Calculations on the indium–lutetium complex (In_Hf–Lu_Hf) in m-HfO2 (charge -1, spin 1/2, about C1 symmetry, nucleus: O with 2 Hf at 2.01 to 2.13 Å and 1 In at 2.11 Å, 2.85 Å from the atom with the most spin) with r2SCAN on HSE06 geometries (remark: this charge is never the stable one; in a test radical the isotropic part was over 25% off the all-electron value) yield a ¹⁷O A_iso of -8.68 MHz and an electron–nuclear dipolar coupling constant T for ¹⁷O (A∥ = A_iso + 2T) of -7.93 MHz.